Calculated properties

When an O atom (bonded to 2 In and 1 Ga; 2.88 Å from the defect) at interstitial H (charge -1; as a hydroxyl; nearest metals Zn at 2.4 Å, Ga at 2.4 Å, Ga at 2.8 Å, Ga at 3.4 Å and Ga at 3.6 Å) in a-InGaZnO$_{4}$ (cooling rate 270 K/ps) is calculated with r2SCAN (remark: not checked against measurements; a learned potential made the glass; metals trap two of the electrons, and in HSE06 such forms are almost never as stable as charge +1; includes a lasting rearrangement of the glass; without the cell's charged background, about 0.2 eV higher per unit of positive charge; with the core hole its sign may differ), the O 1s XPS binding energy shift (initial-state approximation) referenced to the mean of all O sites in the defect-free film is 0.03 eV and the defect-induced initial-state shift in the O 1s binding energy of the same atom is 0.08 eV.